{"compound": "Si", "space_group": "Fd-3m", "system": "interstitial Zn at the 30° Shockley partial, Burgers vector 1/6⟨112⟩, line along ⟨110⟩, glide plane (111), core structure: glide set, with its core atoms paired along the line, one defect per 15.4 Å of line", "method": "r²SCAN", "remark": "not checked against measurements", "Fermi level above the bulk VBM at which the defect in the bulk changes between charge states +2 and +1 [eV]": 0.03, "Fermi level above the bulk VBM at which the defect in the bulk changes between charge states +1 and 0 [eV]": 0.40}